Calculated properties

At the PBE level, Au substituting for Mg in MgLu2S4 in I41/amd (1 in 4) (remark: doubtful) shows a net spin moment of the cell of 0.000 μB and a largest spin moment on one atom of 0.000 μB.
According to PBEsol, 3C-SiC in F-43m, cubic has a theoretical band gap of 1.3 eV. As measured, it has a band gap of 2.2 eV (3C, bulk).
According to r2SCAN, carbon-site boron in C1 In1 Nb1 Ti1 in P-6m2, hexagonal (1/8 substitution) (remark: doubtful: it includes the strain energy of another functional's geometry) has a substitution energy of 0.8 eV.
According to PET-OMat-S (machine-learned potential), a neutral boron interstitial defect in C4 Nb3 Zr1 in R-3m, rhombohedral (pure-element reservoirs, 32-atom supercell) has a formation energy of 3.0 eV.
At the LDA level, gold-site aluminum in Au1 Co1 Cu1 In1 in F-43m, cubic (doped with 25% aluminum) shows a density of states within about 0.4 eV of the Fermi level of 0.661 states/eV per atom.
At the r2SCAN level, zinc-site aluminum in chalcopyrite ZnGeAs2 (1/8 substitution) shows a substitution energy of 0.4 eV.
At the PET-OMAD-S (machine-learned potential) level, Pd3 Zn1 in P63/mmc, hexagonal shows a volume of 14 Å³ per atom.
According to r2SCAN, Cu1 In1 O2 in R3m, rhombohedral has a density of states within about 0.2 eV of the Fermi level of 0.352 states/eV per atom and a mean Fermi velocity of 1.858 10⁵ m/s.
At the PBEsol level, the (11-20) surface of ZnSiN2 in P3m1 (13.8 Å film) shows a theoretical band gap of 0.9 eV.
At the r2SCAN level, the (1 1 0) face of zinc-blende InSb (11.5 Å thick) shows an electron affinity of 3.9 eV. As measured, it has an electron affinity of 4.59 eV (single crystal, (110) face, photoelectric threshold minus gap).
At the LDA level, the (11-20) face of ordered AlP0.2As0.6Sb0.2 in R3m, rhombohedral (4.0 Å thick) shows a theoretical smallest direct gap of 1.970 eV.
At the PBEsol level, the (001) surface of rock-salt YN in Fm-3m (9.7 Å film) shows a mean distance to the nearest neighbour of 2.330 Å, a distance between the film's outermost nuclei of 7.164 Å and a shortest distance between two atoms of 2.322 Å.
At the HSE06@PBE level, the (10-10) face of wurtzite ZnO (11.2 Å thick) shows an electron affinity of 4.8 eV. Experiment gives the (10-10) surface of ZnO (P63mc) an electron affinity of 4.6 eV (single crystal, (10-10) face, sputtered and annealed, extrapolated to time zero after annealing, ARUPS).
According to PBEsol, ordered HfGe0.5Si1.5N4 in Cm, monoclinic (remark: doubtful: it includes the strain energy of another functional's geometry) has a formation energy of -1.0 eV per atom.
According to PBE, a neutral vacancy on the zinc sublattice (next to 1 S and 3 Se) in ordered ZnS0.5Se0.5 in P3m1, trigonal (-3% biaxial strain in the (0001) plane, 36-atom supercell) has a theoretical widest gap near the Fermi level of 1.433 eV and a theoretical gap between filled and empty levels of 0.000 eV.
At the r2SCAN level, the (1 1 0) face of Re1 S2 Ta1 Te2 in Imm2, orthorhombic (10.2 Å thick) (remark: doubtful: it includes the strain energy of another functional's geometry) shows a surface energy of 0.5 J/m².
According to PBE+D3(BJ)+U, a neutral vacancy on the cadmium sublattice (site 3 of 3) in ordered Cd0.5Zn0.5S in Pm, monoclinic (24-atom supercell) (remark: doubtful: the moment doesn't fit the electron count, so bands are partly filled on this k-mesh) has a net spin moment of the cell of 1.156 μB and a largest spin moment on one atom of 0.192 μB.
At the PBEsol level, a neutral N vacancy (site 8 of 8) in GeSi5N8 in Pm (28-atom cell) (remark: doubtful) shows a theoretical widest gap near the Fermi level of 1.720 eV.
According to PBE, ordered Al0.25In0.75 in Pm-3m, cubic has a bulk modulus of 40 GPa.
According to PBE, the (0001) face of alpha-quartz GeO2 (7.6 Å thick) (remark: doubtful: it includes the strain energy of another functional's geometry) has a surface energy of 0.9 J/m².
According to PBE, the (11-20) face of Al3 As2 Sb1 in P3m1, trigonal (6.3 Å thick) has a surface energy of 0.6 J/m².
According to PBE, the (1 1 0) face of Co2 Fe3 Pt1 in P4/mmm, tetragonal (5.9 Å thick) has a mean distance to the nearest neighbour of 2.460 Å, a distance between the film's outermost nuclei of 4.051 Å and a shortest distance between two atoms of 2.405 Å.
At the SevenNet-l3i5 (machine-learned potential) level, a neutral vacancy on the silicon sublattice (site 2 of 3) in ordered Sn0.2Si0.3Ge0.5 in Cm, monoclinic (pure-element reservoirs, 30-atom supercell) shows a formation energy of 0.6 eV.
At the PBEsol level, the (1 0 0) face of ordered Ba0.5Sr0.5ZrO3 in I-42m, tetragonal (8.7 Å thick) shows an ionization potential of 5.8 eV.